amorphous Al2O3 surface with an OH density of 7.2 nm⁻², reaction MoCl5 → MoCl4* + Cl* at a full inhibitor layer of benzotriazole (bound by benzotriazole + OH* → C6H4N3* + H2O; 3.6 per nm²), less one molecule per cell,, 1.11 nm² cell, gas at 10 Pa | transition-state theory on r²SCAN+rVV10 (remark: not checked against measurements; an unconfirmed saddle; one patch of a glass that a learned potential made; the slab has a lower form; with estimated vibrations) | activation energy for reaction out of the adsorbed state from the Arrhenius equation at 400 °C 1.09 eV | log10 of the first-order pre-exponential factor for reaction of the adsorbed species in s⁻¹ at 400 °C 13.2 | log10[k(400 °C)/s⁻¹] for the adsorbed precursor state reacting 5.0 | log10 of the gross forward rate per site in s⁻¹ at 400 °C, not corrected for the reverse reaction 1.5
amorphous SiO2 surface with an OH density of 4.1 nm⁻², reaction O-H* + MoO2Br2 → O-MoO2Br* + HBr at a full inhibitor layer of bis(dimethylamino)dimethylsilane (bound by SiMe2(NMe2)2 + H* → SiC4H12N* + C2H7N; 2.1 per nm²), less one molecule per cell,, 1.45 nm² cell, gas at 10 Pa | transition-state theory on optB88-vdW//r²SCAN+rVV10 (remark: not checked against measurements; a higher saddle may lie on the way; an unconfirmed saddle; one patch of a glass that a learned potential made; the reference layer relaxed to a lower form; the slab has a lower form; with estimated vibrations) | activation energy for reaction out of the adsorbed state from the Arrhenius equation at 400 °C 0.70 eV | log10[k(400 °C)/s⁻¹] for the adsorbed precursor state reacting 7.7 | log10 of the reverse rate constant in s⁻¹ at 400 °C 10.1 | log10 γ (γ = reaction probability per collision) at 400 °C -4.5
bare Cu(111), reaction [C4H9S]* + Ru(tmm)(CO)3 → [C4H9S]Ru(tmm)(CO)2* + CO (Ru(tmm)(CO)3 = tricarbonyl(trimethylenemethane)ruthenium) at a full inhibitor layer of diethyl sulfide (bound by Et2S → C4H9S* + ½ H2; 2.7 per nm²), 1.48 nm² cell, gas at 10 Pa | transition-state theory on rev-vdW-DF2//r²SCAN+rVV10 (remark: not checked against measurements; an unconfirmed saddle; with estimated vibrations) | activation energy for reaction out of the adsorbed state from the Arrhenius equation at 250 °C 1.57 eV | log10[k(250 °C)/s⁻¹] for the adsorbed precursor state reacting -2.1 | log10 of the reverse rate constant in s⁻¹ at 250 °C 8.2 | log10 γ (γ = reaction probability per collision) at 250 °C -17.7
clean (110) surface of tungsten, reaction HfCp(NMe2)3 → C11H22HfN3* + H* (by C-H scission; HfCp(NMe2)3 = (cyclopentadienyl)tris(dimethylamido)hafnium) at a full inhibitor layer of bis(dimethylamino)dimethylsilane (bound by SiMe2(NMe2)2 → SiC4H12N* + C2H6N*; 1.3 per nm²), 1.48 nm² cell, gas at 10 Pa | transition-state theory on r²SCAN+rVV10 (remark: not checked against measurements; the inhibitors move aside, over an unknown barrier; with estimated vibrations) | activation energy for reaction out of the adsorbed state from the Arrhenius equation at 250 °C 1.25 eV | log10 of the first-order pre-exponential factor for reaction of the adsorbed species in s⁻¹ at 250 °C 8.2 | log10[k(250 °C)/s⁻¹] for the adsorbed precursor state reacting -3.8 | log10 of the reverse rate constant in s⁻¹ at 250 °C 2.6 | log10 γ (γ = reaction probability per collision) at 250 °C -16.7
TiN(111), with a full layer of NH in the places of the next N, reaction N-H* + Hf(NMe2)4 → N-Hf(NMe2)3* + HNMe2 (Hf(NMe2)4 = tetrakis(dimethylamido)hafnium), 0.93 nm² cell, gas at 10 Pa | transition-state theory on r²SCAN+rVV10 (remark: this method missed its lab check on sticking probabilities; crowded by its periodic images) | activation energy for reaction out of the adsorbed state from the Arrhenius equation at 250 °C 0.62 eV | log10 of the first-order pre-exponential factor for reaction of the adsorbed species in s⁻¹ at 250 °C 10.7 | log10[k(250 °C)/s⁻¹] for the adsorbed precursor state reacting 4.7 | log10 γ (γ = reaction probability per collision) at 250 °C -7.5
clean (0001) surface of ruthenium, reaction [C7H5O]* + Ru(tmm)(CO)3 → [C7H5O]Ru(tmm)(CO)2* + CO (Ru(tmm)(CO)3 = tricarbonyl(trimethylenemethane)ruthenium) at a full inhibitor layer of benzaldehyde (bound by benzaldehyde → C7H5O* + ½ H2; 2.5 per nm²), 1.57 nm² cell, gas at 10 Pa | transition-state theory on rev-vdW-DF2//r²SCAN+rVV10 (remark: not checked against measurements; an unconfirmed saddle; with estimated vibrations) | activation energy for reaction out of the adsorbed state from the Arrhenius equation at 250 °C 1.68 eV | log10[k(250 °C)/s⁻¹] for the adsorbed precursor state reacting -3.8 | log10 of the reverse rate constant in s⁻¹ at 250 °C 8.1 | log10 γ (γ = reaction probability per collision) at 250 °C -16.5
clean (110) surface of molybdenum, reaction [C8H17S]* + Mo(CO)6 → [C8H17S]Mo(CO)5* + CO at a full inhibitor layer of 1-octanethiol (bound by OctSH → C8H17S* + ½ H2; 5.9 per nm²), 1.54 nm² cell, gas at 10 Pa | transition-state theory on rev-vdW-DF2//r²SCAN+rVV10 (remark: not checked against measurements; a higher saddle may lie on the way; from a constrained structure, not a true saddle; the top may be a constrained point on the way into the layer; with estimated vibrations) | activation energy for reaction out of the adsorbed state from the Arrhenius equation at 250 °C 3.39 eV | log10[k(250 °C)/s⁻¹] for the adsorbed precursor state reacting -23.6 | log10 γ (γ = reaction probability per collision) at 250 °C -38.2
amorphous Si3N4 with 4.3 NH2 and 4.3 NH per nm², reaction FC6H4NH2 → C6H5FN* + H* (by N-H scission, opening one of the surface's Si-N bonds), 1.16 nm² cell, gas at 10 Pa | transition-state theory on HSE06-D3(BJ)//r²SCAN+rVV10 (remark: r2SCAN+rVV10 missed its lab check on sticking probabilities; a lower path may exist; its edge-sharing tetrahedra may be unusually reactive; one patch of a glass that a learned potential made; the adsorbed and transition states count from slightly different forms of the surface; the slab has a lower form) | activation energy for reaction out of the adsorbed state from the Arrhenius equation at 250 °C 1.47 eV | log10[k(250 °C)/s⁻¹] for the adsorbed precursor state reacting -2.1 | log10 of the gross forward rate per site in s⁻¹ at 250 °C, not corrected for the reverse reaction -6.8
hydroxylated m-ZrO2(-111) slab carrying 4.5 bridging OH per nm², reaction O-H* + RuO4 → O-RuO3(OH)*, 1.33 nm² cell, gas at 10 Pa | transition-state theory on rev-vdW-DF2//r²SCAN+rVV10 (remark: this method missed its lab check on sticking probabilities; includes a rearrangement of the surface) | activation energy for reaction out of the adsorbed state from the Arrhenius equation at 250 °C 0.86 eV | log10[k(250 °C)/s⁻¹] for the adsorbed precursor state reacting 5.0 | log10 of the gross forward rate per site in s⁻¹ at 250 °C, not corrected for the reverse reaction 1.4
amorphous HfO2 surface with an OH density of 6.7 nm⁻², reaction [C2H5O]* + Ru(EtCp)2 → EtCp* + [C2H5O]Ru(EtCp) (Ru(EtCp)2 = bis(ethylcyclopentadienyl)ruthenium) at a full inhibitor layer of ethanol (bound by EtOH + OH* → C2H5O* + H2O; 5.9 per nm²), 1.19 nm² cell, gas at 10 Pa | transition-state theory on optB88-vdW//r²SCAN+rVV10 (remark: not checked against measurements; an inhibitor lifts off the surface, over an unknown barrier; from a constrained structure, not a true saddle; one patch of a glass that a learned potential made; with estimated vibrations) | activation energy for reaction out of the adsorbed state from the Arrhenius equation at 250 °C 4.80 eV | log10[k(250 °C)/s⁻¹] for the adsorbed precursor state reacting -33.7 | log10 γ (γ = reaction probability per collision) at 250 °C -42.8